hybrid DFT (HSE06) run on SrAg2GaGe (I4mm) (remark: without LO-TO splitting) finished: highest Γ-point phonon frequency = 204 cm⁻¹
PET-OMat-S (machine-learned potential) run on TaLi₃Se₄ (P4̄3m, #215) (remark: without LO-TO splitting) finished: highest Γ-point phonon frequency = 371 cm⁻¹
r2SCAN+D3(BJ) run on SnTiS₂Se₂ (P3̄m1, #164) (remark: without LO-TO splitting) finished: highest Γ-point phonon frequency = 328 cm⁻¹
MACE-MPA-0 (machine-learned potential) run on CaBa₄S₅ (R3̄m, #166) (remark: without LO-TO splitting) finished: highest Γ-point phonon frequency = 254 cm⁻¹
DFT (r2SCAN) run on AlIn₃NSb₃ (Amm2, #38), +4.5% shear strain between [010] and [001] (remark: without LO-TO splitting) finished: highest Γ-point phonon frequency = 448 cm⁻¹
DFT (r2SCAN) run on GeSi₃C₆ (Cm, #8), at 5 GPa (remark: without LO-TO splitting) finished: highest Γ-point phonon frequency = 1081 cm⁻¹
DFT (PBEsol) run on Sc₂SrS₄ (I422, #97) (remark: without LO-TO splitting) finished: highest Γ-point phonon frequency = 393 cm⁻¹
r2SCAN+D3(BJ) run on TaHf₂Se₄Te₂ (P3m1, #156), -0.5% uniaxial strain along [1-100] (remark: without LO-TO splitting) finished: highest Γ-point phonon frequency = 234 cm⁻¹
hybrid DFT (HSE06) run on ZnRa₂SO₆ (Fm3̄m, #225) (remark: without LO-TO splitting) finished: highest Γ-point phonon frequency = 672 cm⁻¹
PET-OMat-S (machine-learned potential) run on Li2ZnGeSe4 (I-42m) (remark: without LO-TO splitting) finished: highest Γ-point phonon frequency = 351 cm⁻¹
DFT (r2SCAN) run on Co₃FeCa₂Si₂P₂ (C2, #5), +1.2% biaxial strain in the (001) plane (remark: without LO-TO splitting) finished: highest Γ-point phonon frequency = 406 cm⁻¹
DFT (r2SCAN) run on Ni₃Rh₂ (Immm, #71), -1.5% biaxial strain in the (100) plane (remark: without LO-TO splitting) finished: highest Γ-point phonon frequency = 257 cm⁻¹
DFT (r2SCAN) run on TcRbF₆ (Fm3̄m, #225) (remark: without LO-TO splitting) finished: highest Γ-point phonon frequency = 670 cm⁻¹
PET-MAD-S 1.6 (machine-learned potential) run on Hg₃ZnTe₄ (Amm2, #38) (remark: without LO-TO splitting) finished: highest Γ-point phonon frequency = 163 cm⁻¹
MACE-MPA-0 (machine-learned potential) run on PbCdSSe (R3m, #160) (remark: without LO-TO splitting) finished: highest Γ-point phonon frequency = 204 cm⁻¹
PET-MAD-S 1.6+D3(BJ) (machine-learned potential) run on GaHgBr₄ (P1̄, #2) (remark: without LO-TO splitting) finished: highest Γ-point phonon frequency = 291 cm⁻¹